Simulation summary

[r2SCAN+rVV10] orthorhombic C4N6 (Cmce): energy above the ground-state hull = 712 meV per atom, atomisation energy per atom = 5.28 eV atom⁻¹, ρ = 1.65 g cm⁻³
[PBE0] monoclinic Ga2O3, Zr-Fe pair (ZrGa–FeGa): binding energy of the complex (energy released on pairing) for (Fe_{Ga}-Zr_{Ga})⁺ formed from Fe_{Ga}⁰ + Zr_{Ga}⁺ = 0.05 eV, binding energy of the complex (energy released on pairing) for (Fe_{Ga}-Zr_{Ga})⁰ formed from Fe_{Ga}⁻ + Zr_{Ga}⁺ = 0.64 eV
[r2SCAN+rVV10] rhombohedral Rh3Ba8S (R-3m): total magnetic moment per atom = 0.17 μ_B/atom
[r2SCAN] Ca3GeO0.25N0.75 (Pm-3m), random alloy: mean first-shell distance R for Ca–O pairs = 2.40 Å, mean first-shell distance R for Ca–N pairs = 2.38 Å
[HSE06] monoclinic HfO2 (P21/c), Nb-F pair (NbHf–FO) (remark: some electrons of F_O–Nb_Hf(-3) may be the host's own): metastable (2−/3−) triple acceptor level above the valence band = 5.49 eV, metastable (2−/3−) triple acceptor level below the conduction band = 0.20 eV
[r2SCAN] monoclinic Ir3InBa4O12(20-1) (C2/m), In-terminated, with Ba beneath and, on the other side, Ba-terminated, with O beneath: average surface formation energy = 0.85 J/m^2, average isotropic surface stress (positive = tensile) = 0.4 N/m
[r2SCAN] orthorhombic VO5As(100) (Pnma), O-terminated, with O2As beneath: filled surface-state position with respect to the VB maximum = 0.54 eV, mean in-plane tensile surface stress = 1.6 N/m
[r2SCAN+rVV10] CuAu-type GaInAs2(112), As-terminated, with InGa beneath, from the bulk band edges: electron affinity χ = 4.66 eV
[r2SCAN+rVV10 with HSE06 band edges] SrIn2P2 (P63/mmc), interstitial H, in the growth that favours it most (remark: further charges may be stable): E_form at the VBM (q = +1) = 1.37 eV, E_form at the VBM (q = -1) = 2.01 eV
[r2SCAN+rVV10] Zn2TeSe (Cm), (30-1) surface, ending in Zn over Zn3Te2Se2, from the bulk band edges: electron affinity χ = 3.90 eV
[r2SCAN] hexagonal Rh2Mg5(0001) (P63/mmc), Mg-terminated, with 3 Mg beneath: WF = 3.39 eV
[r2SCAN with HSE06 band edges] wurtzite BP, Ge dopant on a B site (GeB), under the most favorable growth conditions for the defect: E_form at the VBM (q = +1) = 1.28 eV, E_form at the VBM (q = 0) = 2.94 eV
[r2SCAN+rVV10] orthorhombic ScAsS3 (Pnma): nearest-neighbour As–S distance = 2.29 Å, nearest-neighbour Sc–S distance = 2.50 Å
[HSE06] BaCuTeF (P4/nmm), (100) surface, ending in BaCuTeF over BaCuTeF, from the bulk band edges: electron affinity χ = 1.87 eV
[r2SCAN] tetragonal RuNiHf2Sb2(101) (I-42d), Ni-terminated, with HfSb and Ni beneath, from the bulk band edges: ionization potential (IP) = 4.03 eV
[r2SCAN] InZr2C MAX phase (P63/mmc), neutral C vacancy (VC), C-rich conditions: energy of formation with atoms fixed at their unrelaxed positions = 3.71 eV, change in total magnetic moment = 0.0 Bohr magnetons